First-principles data

CuAu-ordered GaAs0.5Sb0.5 (P-4m2, No. 115), neutral vacancy on the Ga sublattice, vs. pure elements, 32 atoms/cell; DFT-LDA (remark: doubtful: it includes the strain energy of another functional's geometry); formation energy: 2.58 eV
La3Mn2N5 (Immm, No. 71); HISS (remark: not the ground state); magnetization M: 0.80 μB per atom
YScIn2N4 (P2/m, No. 10), substitutional Pb on the Sc site, 1 in every 4 substituted; DD-r²SCANH (remark: doubtful: a missing or small moment may come from starting with too little spin, or none); computed maximum bandgap in the neighbourhood of the Fermi energy: 1.452 eV; computed E_gap (HOMO-LUMO): 0.000 eV; net μ_spin per cell: 0.000 μB; highest spin moment of any atom: 0.000 μB
Ga4Al3InAs4Sb4 (Cm); PET-OMAD-S (machine-learned potential); ΔEf: -0.04 eV/atom